With r²SCAN+rVV10, we obtain for orthorhombic Ag₃TaSe₂S₂ [Cmm2] (for T = 300 K) a 50% quantile of the κL-weighted phonon frequency distribution for a 100 nm grain size of 23 cm^-1 and a 90% quantile of the κL-weighted phonon frequency distribution for a 100 nm grain size of 49 cm^-1. Calculations on monoclinic KSmP₂S₆ [P2₁] (for T = 600 K) with r2SCAN meta-GGA yield a 50% quantile of the κL-weighted phonon frequency distribution for a 100 nm grain size of 32 cm^-1 and a 90% quantile of the κL-weighted phonon frequency distribution for a 100 nm grain size of 66 cm^-1. With r2SCAN meta-GGA, we obtain for alpha-LiGaO₂ (for T = 300 K) a 50% quantile of the κL-weighted phonon frequency distribution for a 100 nm grain size of 149 cm^-1 and a 90% quantile of the κL-weighted phonon frequency distribution for a 100 nm grain size of 342 cm^-1. Calculations on monoclinic ZnSiAsP [Cc] (for T = 300 K) with r2SCAN meta-GGA yield a 50% quantile of the κL-weighted phonon frequency distribution for a 100 nm grain size of 73 cm^-1 and a 90% quantile of the κL-weighted phonon frequency distribution for a 100 nm grain size of 180 cm^-1. With r2SCAN meta-GGA, we obtain for alpha-AlAsO₄ (for T = 300 K) a 50% quantile of the κL-weighted phonon frequency distribution for a 100 nm grain size of 70 cm^-1 and a 90% quantile of the κL-weighted phonon frequency distribution for a 100 nm grain size of 252 cm^-1. With r²SCAN+U, we obtain for trigonal TiGeMoO₆ [P3̄1c] (for T = 300 K) a 50% quantile of the κL-weighted phonon frequency distribution for a 100 nm grain size of 119 cm^-1 and a 90% quantile of the κL-weighted phonon frequency distribution for a 100 nm grain size of 271 cm^-1. With r2SCAN meta-GGA, we obtain for monoclinic Cu₂HgSnTeS₃ [Cm] (for T = 300 K) a 50% quantile of the κL-weighted phonon frequency distribution for a 100 nm grain size of 35 cm^-1 and a 90% quantile of the κL-weighted phonon frequency distribution for a 100 nm grain size of 94 cm^-1. Calculations on tetragonal MgFeRhO₄ [P4₁22] (for T = 600 K) with r²SCAN+U yield a 50% quantile of the κL-weighted phonon frequency distribution for a 100 nm grain size of 97 cm^-1 and a 90% quantile of the κL-weighted phonon frequency distribution for a 100 nm grain size of 202 cm^-1. Calculations on tetragonal Mg₆MnVO₈ [P4/mmm] (for T = 600 K) with r²SCAN+U yield a 50% quantile of the κL-weighted phonon frequency distribution for a 100 nm grain size of 160 cm^-1 and a 90% quantile of the κL-weighted phonon frequency distribution for a 100 nm grain size of 365 cm^-1. Calculations on VP4 [C2/c] (at 600 K) with r2SCAN meta-GGA yield a 50% quantile of the κL-weighted phonon frequency distribution for a 100 nm grain size of 125 cm^-1 and a 90% quantile of the κL-weighted phonon frequency distribution for a 100 nm grain size of 261 cm^-1. Calculations on Sr2CaTe3 [P-3m1] (at 600 K) with r²SCAN+rVV10 yield a 50% quantile of the κL-weighted phonon frequency distribution for a 100 nm grain size of 60 cm^-1 and a 90% quantile of the κL-weighted phonon frequency distribution for a 100 nm grain size of 94 cm^-1. With r²SCAN+rVV10, we obtain for TlLuTe2 [R-3m] (at 300 K) a 50% quantile of the κL-weighted phonon frequency distribution for a 100 nm grain size of 33 cm^-1 and a 90% quantile of the κL-weighted phonon frequency distribution for a 100 nm grain size of 114 cm^-1.